Crystal  Space group  Case  Method  Result
TiAl  P4/mmm  freestanding nanowire (growth direction [001], diameter 0.63 nm), indices of the four-atom cell, 8 atoms per repeat, as Al4Ti4  DFT-r2SCAN  proportion of bulk bonds up to 3.37 Å long missing from the unrelaxed as-cut structure 44 %; fraction of atoms with CN < CN_bulk in the ideal bulk-truncated structure 100 %
PtAl  P213  free-standing 1.18 nm diameter [111] nanowire, 64 atoms per repeat, as Al32Pt32  DFT-r2SCAN  proportion of bulk bonds up to 3.12 Å long missing from the unrelaxed as-cut structure 23 %; fraction of atoms with CN < CN_bulk in the ideal bulk-truncated structure 67 %
RhAl  Pm-3m  freestanding nanowire (growth direction [111], diameter 0.44 nm), 6 atoms/cell, cell formula Al3Rh3  DFT-r2SCAN  proportion of bulk bonds up to 3.09 Å long missing from the unrelaxed as-cut structure 57 %; fraction of atoms with CN < CN_bulk in the ideal bulk-truncated structure 100 %
IrAl  Pm-3m  free-standing 0.48 nm diameter [100] nanowire, 4 atoms per repeat, as Al2Ir2  DFT-r2SCAN  proportion of bulk bonds up to 3.11 Å long missing from the unrelaxed as-cut structure 50 %; fraction of atoms with CN < CN_bulk in the ideal bulk-truncated structure 100 %
Cu  Fm-3m  free-standing 1.99 nm diameter [110] nanowire, 69 atoms per repeat  DFT-r2SCAN  proportion of bulk bonds up to 3.03 Å long missing from the unrelaxed as-cut structure 11 %; fraction of atoms with CN < CN_bulk in the ideal bulk-truncated structure 38 %
Ag  Fm-3m  free-standing 0.48 nm diameter [110] nanowire, 3 atoms per repeat  DFT-r2SCAN  proportion of bulk bonds up to 3.48 Å long missing from the unrelaxed as-cut structure 56 %; fraction of atoms with CN < CN_bulk in the ideal bulk-truncated structure 100 %
RhSi  P2_13  freestanding nanowire (growth direction [110], diameter 0.86 nm), 30 atoms/cell, cell formula Rh15Si15  DFT-r2SCAN  proportion of bulk bonds up to 2.98 Å long missing from the unrelaxed as-cut structure 29 %; fraction of atoms with CN < CN_bulk in the ideal bulk-truncated structure 80 %
WSi2  I4/mmm  freestanding nanowire (growth direction [110], diameter 0.58 nm), 9 atoms/cell, cell formula W3Si6  DFT-r2SCAN  proportion of bulk bonds up to 3.13 Å long missing from the unrelaxed as-cut structure 47 %; fraction of atoms with CN < CN_bulk in the ideal bulk-truncated structure 100 %
CoAl  Pm-3m  free-standing 0.78 nm diameter [100] nanowire, 12 atoms per repeat, as Al6Co6  DFT-PBEsol  proportion of bulk bonds up to 2.93 Å long missing from the unrelaxed as-cut structure 31 %; fraction of atoms with CN < CN_bulk in the ideal bulk-truncated structure 83 %
Au  Fm-3m  freestanding nanowire (growth direction [111], diameter 0.56 nm), 10 atoms per unit cell  DFT-r2SCAN  proportion of bulk bonds up to 3.5 Å long missing from the unrelaxed as-cut structure 50 %; fraction of atoms with CN < CN_bulk in the ideal bulk-truncated structure 100 %
WC  P-6m2  free-standing 0.85 nm diameter [2-1-10] nanowire, 16 atoms per repeat, as W8C8  DFT-r2SCAN  proportion of bulk bonds up to 2.64 Å long missing from the unrelaxed as-cut structure 25 %; fraction of atoms with CN < CN_bulk in the ideal bulk-truncated structure 62 %
CoSi  P2_13  freestanding nanowire (growth direction [100], diameter 1.21 nm), 48 atoms/cell, cell formula Co24Si24  DFT-r2SCAN  proportion of bulk bonds up to 2.75 Å long missing from the unrelaxed as-cut structure 20 %; fraction of atoms with CN < CN_bulk in the ideal bulk-truncated structure 58 %
Al  Fm-3m  free-standing 2.66 nm diameter [110] nanowire, 99 atoms per repeat  DFT-r2SCAN  proportion of bulk bonds up to 3.38 Å long missing from the unrelaxed as-cut structure 10 %; fraction of atoms with CN < CN_bulk in the ideal bulk-truncated structure 32 %
TiN  Fm-3m  free-standing 0.63 nm diameter [111] nanowire, 24 atoms per repeat, as Ti12N12  DFT-r2SCAN  proportion of bulk bonds up to 2.54 Å long missing from the unrelaxed as-cut structure 33 %; fraction of atoms with CN < CN_bulk in the ideal bulk-truncated structure 75 %
Os  P6_3/mmc  freestanding nanowire (growth direction [2-1-10], diameter 2.12 nm), 69 atoms per unit cell  DFT-r2SCAN  proportion of bulk bonds up to 3.21 Å long missing from the unrelaxed as-cut structure 11 %; fraction of atoms with CN < CN_bulk in the ideal bulk-truncated structure 38 %
Pd2Si  P-62m  free-standing 0.79 nm diameter [0001] nanowire, 12 atoms per repeat, as Pd8Si4  DFT-r2SCAN  proportion of bulk bonds up to 3.06 Å long missing from the unrelaxed as-cut structure 33 %; fraction of atoms with CN < CN_bulk in the ideal bulk-truncated structure 75 %
TaN  P-6m2  freestanding nanowire (growth direction [2-1-10], diameter 0.75 nm), 12 atoms/cell, cell formula Ta6N6  DFT-r2SCAN  proportion of bulk bonds up to 2.67 Å long missing from the unrelaxed as-cut structure 31 %; fraction of atoms with CN < CN_bulk in the ideal bulk-truncated structure 75 %
CoSi2  Fm-3m  free-standing 0.42 nm diameter [100] nanowire, 6 atoms per repeat, as Co2Si4  DFT-r2SCAN  proportion of bulk bonds up to 2.76 Å long missing from the unrelaxed as-cut structure 50 %; fraction of atoms with CN < CN_bulk in the ideal bulk-truncated structure 100 %
CuAl2  I4/mcm  freestanding nanowire (growth direction [110], diameter 0.49 nm), 11 atoms/cell, cell formula Al7Cu4  DFT-r2SCAN  proportion of bulk bonds up to 3.06 Å long missing from the unrelaxed as-cut structure 48 %; fraction of atoms with CN < CN_bulk in the ideal bulk-truncated structure 100 %
NiSi2  Fm-3m  free-standing 1.66 nm diameter [110] nanowire, 63 atoms per repeat, as Ni21Si42  DFT-r2SCAN  proportion of bulk bonds up to 2.8 Å long missing from the unrelaxed as-cut structure 14 %; fraction of atoms with CN < CN_bulk in the ideal bulk-truncated structure 48 %
Ir  Fm-3m  freestanding nanowire (growth direction [110], diameter 0.45 nm), 3 atoms per unit cell  DFT-r2SCAN  proportion of bulk bonds up to 3.27 Å long missing from the unrelaxed as-cut structure 56 %; fraction of atoms with CN < CN_bulk in the ideal bulk-truncated structure 100 %
RuAl  Pm-3m  free-standing 0.82 nm diameter [100] nanowire, 12 atoms per repeat, as Al6Ru6  DFT-r2SCAN  proportion of bulk bonds up to 3.1 Å long missing from the unrelaxed as-cut structure 31 %; fraction of atoms with CN < CN_bulk in the ideal bulk-truncated structure 83 %
TaAs  I4_1md  freestanding nanowire (growth direction [100], diameter 1.24 nm), 24 atoms/cell, cell formula Ta12As12  DFT-r2SCAN  proportion of bulk bonds up to 3.13 Å long missing from the unrelaxed as-cut structure 18 %; fraction of atoms with CN < CN_bulk in the ideal bulk-truncated structure 50 %
NiSi  Pnma  freestanding nanowire (growth direction [100], diameter 1.09 nm), 40 atoms/cell, cell formula Ni20Si20  DFT-r2SCAN  proportion of bulk bonds up to 2.72 Å long missing from the unrelaxed as-cut structure 20 %; fraction of atoms with CN < CN_bulk in the ideal bulk-truncated structure 60 %